Computed values

[rev-vdW-DF2] Si(100)-(2×1) surface made up of H–Si–Si–OH dimers with all OH groups on one side of the row, band of the antisymmetric C-H stretch of CH3 bonded to N (the higher in wavenumber of 2 such; 2 modes per cell) at the reacting site after the step O-H* + Hf(NEtMe)4 → O-Hf(NEtMe)3* + HNEtMe, cell covering 1.2 square nanometres (remark: the product may have lower forms): ω_harm (intensity-weighted mean) = 2973 cm-1
[r2SCAN] ditantalum nitride (Ta2N) (P-31m), Cu in solid solution, element-rich limits at μi = μi(pure element) or where a vacancy formation energy reaches zero, other compounds neglected (remark: not checked against measurements): equilibrium activation energy for diffusion by the interstitial mechanism, relative to its most stable site (Ta-rich limit) = 3.74 eV, equilibrium activation energy for diffusion by the interstitial mechanism, relative to its most stable site (N-rich limit) = 5.28 eV
[HSE06//r2SCAN+rVV10] Si0.5Ge0.5(100), with OH on each dimer's Si and H on its Ge, on alternate sides of the row, after replacing 2.4 OH per nm² by Cl, 1.23 nm² cell (remark: one random arrangement of the alloy; r2SCAN+rVV10 missed its lab check on level shifts): vacuum level offset between the modified and unmodified surfaces (modified minus unmodified), referenced to the bulk-like region of the slab = 0.70 eV
[r2SCAN ΔSCF on r2SCAN+rVV10 geometries] bare NiAl(110), surface Ni atom (bonded to H, 6 Al and 4 Ni, and to Si of the adsorbate; 0.1 Å above the adsorbate-free surface's top heavy atom; one of 2 alike) beside intact adsorbed SiH3Cl, coverage 1.08 per nm² (remark: its lab check passed, but had no case like this; partly dissociated, with a bond stretched by over 18%; at best metastable, as a reacted form is lower): Fermi-referenced Ni 2p3/2 XPS binding energy calibrated to a single measured peak = 853.41 eV, nickel 2p3/2 core-electron binding energy shift (ΔCEBE) from the same level in the substrate = 0.54 eV, Ni 2p3/2 initial-state shift vs. the substrate line = 0.57 eV, Ni 2p3/2 XPS shift due to final-state effects, measured from the substrate's own peak = -0.03 eV
[TASK] W on Ga's site near the interface of amorphous HfO2 on amorphous InGa3Zn2O8, 1.5 Å into the amorphous InGa3Zn2O8 from interface 1 (remark: one site in one model; the glass itself may hold the carrier; includes a wider rearrangement of the stack; the same calculation in HSE06 missed its lab check): +3/+2 CTL referenced to the VBM of amorphous InGa3Zn2O8 = 2.54 eV
[r2SCAN+rVV10] C-type (bixbyite) In2O3(111) without adsorbates, surface O atom (bonded to H and 3 In; 0.1 Å above the adsorbate-free surface's top heavy atom) beside reacted acetylacetone (enol) (split into C5H7O2 (on In) and H (on O)), surface coverage 0.56 nm⁻² (remark: other products may be lower): O-H bond distance = 0.96 Å, smallest bonded O–In distance = 2.23 Å, length of the longest oxygen–indium bond = 2.31 Å
[r2SCAN+rVV10 + harmonic transition-state theory on rescaled rev-vdW-DF2 geometries and vibrations] outdiffusion of oxygen at the IrSi(011) surface with Si termination, axes b < a < c, 1.3 O atoms/nm², from its most stable site up to 2.15 Å deep to that on the surface (remark: not checked against measurements): log10 of the rate coefficient in 1/s at 200 °C = 3.0, log10 of the rate coefficient in 1/s at 300 °C = 4.7, log10 of the rate coefficient in 1/s at 400 °C = 6.0
[r2SCAN] heavily lutetium-doped In2O3 (Ia-3) with 6.25% indium-site substitution (1.9×10²¹ cm⁻³), ordered neutral dopants, site CN = 6 (O neighbors), undoped-host lattice (r2SCAN), site sym. 2, w/o SOC (remark: not checked against measurements; another form is close in energy, and other methods may prefer it): doped-to-undoped conduction band velocity ratio at the filling level for one electron per dopant, corrected for supercell band folding = 0.99, Bloch character of the unfolded conduction band at the filling level for one electron per dopant atom = 97 %, relative Lu weight in conduction-band states at the one-electron-per-dopant filling level = 1.3 %, replaced-atom character of the undoped conduction band at the energy corresponding to a filling of one electron per dopant = 3.4 %
[r2SCAN] a-Ga-Zn-O (cation ratio Ga:Zn = 1:1), O atom (bonded to 2 Ga and 1 Zn; 2.49 Å from the defect) at interstitial H (charge -1; as H on metal; nearest metals Zn at 1.6 Å, Ga at 2.2 Å, Ga at 2.4 Å, Ga at 2.9 Å and Ga at 3.0 Å) (remark: not checked against measurements; a learned potential made the glass; usually not the lowest form at this charge; without the cell's charged background, about 0.2 eV higher per unit of positive charge; with the core hole its sign may differ): O 1s BE shift (initial state only) vs. mean O BE of the defect-free film = -0.31 eV, initial-state O 1s core-level shift (CLS) from the same atom's binding energy in the pristine structure = -0.07 eV
[r2SCAN] low-density amorphous InGaZnO4 (5.24 g/cm³), H atom (neighbours Zn at 1.73 Å (which has 3 O), In at 1.90 Å (4 O); nearest O at 2.63 and 2.94 Å) at an O vacancy holding one H (charge +1; as H on metal; the missing O was bonded to 1 In, 1 Ga and 1 Zn; nearest metals In at 2.1 Å, Zn at 2.4 Å, Ga at 3.3 Å, In at 3.5 Å and Zn at 3.7 Å) (remark: such values missed their lab check, which had only other elements; a learned potential made the glass; includes a lasting rearrangement of the glass): electric quadrupole coupling constant C_Q of the ²H nucleus = 0.049 MHz, EFG tensor asymmetry = 0.46
[r2SCAN+rVV10//rev-vdW-DF2] surface reaction CH3CH(CH2)OH_ads → CH3C(CH2)OH_ads + H_ads on single-crystal Ru(0001) (remark: not checked against measurements): ΔEr (each adsorbed species calculated separately) = -0.51 eV
[optB88-vdW on rev-vdW-DF2 geometries] bare monoclinic HfO2(001), ordered monolayer of the thiol C10H5F17S (R-SH → RS* + H*, R = 1H,1H,2H,2H-perfluorodecyl, H* on a surface anion), 3.79 molecules per nm², 1 per cell (remark: this kind of calculation missed its lab check; such changes were mostly too negative): work function shift ΔΦ on coating (vacuum-level step, excluding band bending) = 0.37 eV
[ωB97X-D3(BJ)] the gas-phase ligand exchange IrF6 + Zn(C2H5)2 → Ir(C2H5)F5 + Zn(C2H5)F: Ir-C distance (new bond, first product) = 2.08 Å, MBO of the newly formed Ir–C bond in product 1 = 0.93, q_Hirshfeld(Ir) in product 1 = 0.78 e, distance between the newly bonded Zn and F atoms in the second product = 1.76 Å, BO_Mayer(Zn–F) of the new bond in product 2 = 0.79, q(Zn) (Hirshfeld, second product) = 0.56 e
[ωB97M-V//ωB97X-D3(BJ)] gaseous SnF4(OH2), name: aquatetrafluorotin: energy change of the anion on relaxation from the neutral geometry (anion consists of weakly bound fragments) = -1.48 eV
[ωB97M-V//PBE0-D3(BJ)] the gas-phase reaction NiCl2(tmeda) → NiCl2 + tmeda, tmeda: tetramethylethylenediamine (remark: not checked against measurements; unsure, as CCSD(T) disagrees): bond dissociation enthalpy at 298 K = 231.9 kJ mol⁻¹, Gibbs free energy of reaction at 298 K and 1 bar = 178 kJ mol⁻¹, Gibbs free energy of reaction at 500 K and 1 bar = 142 kJ mol⁻¹, Gibbs free energy of reaction at 700 K and 1 bar = 108 kJ mol⁻¹
[rev-vdW-DF2] the reaction CH2NC* → CH2* + CN* on Si-terminated CoSi2(111) (remark: not checked against measurements): ΔEr (each adsorbed species calculated separately) = -0.17 eV
[r2SCAN+rVV10 + harmonic transition-state theory on rescaled r2SCAN geometries and vibrations] AlOs (Pm-3m), diffusion of interstitial chlorine, exposed to HCl and H2 at 1 bar each, extrapolated from infinite dilution, ignoring compound formation (remark: not checked against measurements; the small cell strains the saddle, raising its energy; the barrier differs much at the rougher settings that chose the path): log10 P (permeability in atoms/m/s, T = 100 °C) = -89.1, log10 P (permeability in atoms/m/s, T = 400 °C) = -41.7, log10 P (permeability in atoms/m/s, T = 800 °C) = -19.7
[LAK on r2SCAN geometries] amorphous oxide with a metal composition of In:Ga:Zn = 1:3:2, O atom (bonded to 1 In, 2 Ga and 1 Zn; 3.75 Å from the defect) at interstitial H (charge +1; as a hydroxyl; nearest metals Zn at 2.4 Å, Zn at 2.5 Å, Ga at 2.6 Å, Zn at 2.7 Å and In at 2.7 Å) (remark: such values missed their lab check; a learned potential made the glass): ¹⁷O QCC (C_Q) = -1.50 MHz
[PBEsol + transition-state theory with r2SCAN vibrations] nickel monosilicide (NiSi) (Pnma), nickel self-interstitial (remark: the same calculation in r2SCAN missed its lab check on diffusion in compounds): log10(D_defect,c / cm² s⁻¹) at 300 °C = -17.8
[LDA] monoclinic (P21/c) Hf0.5Zr0.5O2 with N on 1.56% of the anion sites and F on 1.56% of the anion sites, stress-free, one quasi-random Hf16Zr16O62NF cell: average low-frequency dielectric constant at constant strain = 18.3, smallest principal value of εr^S (static) = 15.1, median principal value of the static relative permittivity tensor, constant strain = 19.1, highest principal static k value at fixed strain = 20.7
[ωB97M-V//ωB97X-D3(BJ)] the gas-phase dissociative electron attachment e⁻ + AlCl(NEtMe) → AlCl + NEtMe⁻ (remark: not checked against measurements): thermochemical onset at 0 K = 1.09 eV
[r2SCAN+rVV10] a free-standing (011) film of 3 cation layers cut from monoclinic (P21/c) Hf0.5Zr0.5O2, Hf and Zr in alternate planes, bare (remark: not checked against measurements; the k-mesh can miss a band edge): ionization energy of the surface with the higher vacuum level = 7.24 eV, ionisation potential referenced to the lower of the two faces' vacuum levels = 6.49 eV, electron affinity Eea of the termination with the higher vacuum energy = 3.41 eV, lower-vacuum-level-side electron affinity = 2.66 eV, calculated Eg (counting any surface states) = 3.83 eV
[r2SCAN+rVV10] single W adatom on α-cristobalite SiO2(101) with 4.9 single silanols per nm², non-reacted adsorption configuration (remark: this method missed its lab check; rests on an intact structure that is metastable against reacting with the surface): energy required to remove the adatom from the surface to vacuum as a free atom = 0.24 eV
[HSE06] wurtzite AlN with 12.5% In and 12.5% La on the cation sublattice, zero external stress, random alloy modelled by one Al36In6La6N48 SQS (remark: not checked against measurements): a lattice parameter = 3.263 Å, lattice constant c = 5.208 Å